BaB₂GeO₆ (space group R3̄), N-on-O substitution, sublattice concentration 1/24 by r2SCAN meta-GGA → substitution energy 4.8 eV
Ni₃IrCo₂GeSi₅ (space group Pmm2) by DFT (PBEsol) → calculated band gap 0.0 eV
Pd₂FeO₆ (space group P3̄1m), two-dimensional crystal, 1 ML by r2SCAN+rVV10 → formation energy -0.6 eV per atom
Mo3Co5 (space group Cmmm) by optB88-vdW → density of states within about 0.4 eV of the Fermi level 1.061 states/eV per atom
Ga₃PAs₂(010) surface (space group Cc), 17.8 Å thick film by DFT (PBEsol) → ionization energy 5.0 eV
AuMn₃N (space group Pm3̄m), C-on-N substitution, sublattice concentration 1/8 by r2SCAN meta-GGA (remark: not the ground state) → substitution energy 1.4 eV
IrCaNaH₆ (space group F4̄3m), neutral H vacancy, 72 atoms/cell by r2SCANh (remark: doubtful) → calculated widest gap near the Fermi level 1.813 eV
CsMg4As3 (space group P4/mmm), neutral As vacancy (8-fold site), 32-atom cell by vdW-DF-cx (remark: doubtful) → net spin moment of the cell 0.000 μB, largest spin moment on one atom 0.000 μB
VMo6 (space group R-3m), (0001) surface, 12.6 Å film by HISS (remark: doubtful: it includes the strain energy of another functional's geometry) → surface energy 3.6 J/m²
Ni₂TiSi₆(101̄0) surface (space group P3̄m1), 6.4 Å thick film by TM → density of states within about 0.2 eV of the Fermi level 0.555 states/eV per atom
Rb4OBr2 (space group I4/mmm), (100) surface, 13.5 Å film by DFT (PBEsol) → calculated band gap 0.6 eV
Ga₂Pd₄ScMg(101̄0) surface (space group R3̄m), 3.8 Å thick film by DFT (PBEsol) → surface energy 1.4 J/m²